Simulation summary

compound  symmetry  case  experiment  theory  calculated VBM–CBM gap [eV]
chalcopyrite CuInS2  I-42d, No. 122  ε_biax = +1% in the (001) plane  unstrained CuInS2 (chalcopyrite, I-42d): band gap = 1.53 eV  HSE06  1.25